Computed values

GeSi₄C₅ (R3m) by r2SCAN => electron effective mass 0.30 m0
W2Mo2SeS7 (P1) by rVV10 => electron effective mass 0.77 m0